{"formula": "cubic AlY3C", "sg": "#221", "xc": "r²SCAN+rVV10", "theoretical E_gap [eV]": 0.00}
{"formula": "monoclinic CrBaTeO6", "sg": "#5", "xc": "HSE06 hybrid DFT", "theoretical E_gap [eV]": 2.91}
{"formula": "rhombohedral Sc2S", "sg": "#166", "xc": "r2SCAN meta-GGA", "theoretical E_gap [eV]": 0.00}
{"formula": "orthorhombic Sn24O47", "sg": "#38", "case": "no spin", "xc": "HSE06 hybrid DFT", "theoretical E_gap [eV]": 1.75}